crystal; space group; system; functional; result
Zr4AlN2; Cmcm; (130) surface; RPBE; adsorption energy of O by RPBE -2.648 eV
trigonal Bi2Mg4O9; P-3c1; (0001)-oriented surface; r²SCAN; adsorption energy of whole H2 in r2SCAN -0.12 eV